First-principles data

1. clean Ru(0001), surface Ru atom (bonded to H and 9 Ru; level with the adsorbate-free surface's top heavy atom) beside the adsorbed product of the step SiMe3(NMe2) → SiMe3* + NMe2*, coverage 0.99 × 10¹⁴ cm⁻²: r2SCAN on r2SCAN+rVV10 geometries (remark: the product may have lower forms) ground-state partial charge on Ru from Bader analysis 0.00 e, Ru Bader charge (core-hole state, incl. hole charge) -0.27 e
2. pristine RuAl (110) facet, surface Ru atom (bonded to 6 Al and 4 Ru, and to 2 C and Co of the adsorbate; 0.3 Å above the adsorbate-free surface's top heavy atom) beside reacted CoCp2 (split into C10H8Co (on Ru) and 2 × H (on Ru)), coverage 1.00 × 10¹⁴ cm⁻²: r2SCAN on r2SCAN+rVV10 geometries (remark: other products may be lower) ground-state partial charge on Ru from Bader analysis -1.17 e, Ru Bader charge (core-hole state, incl. hole charge) -1.09 e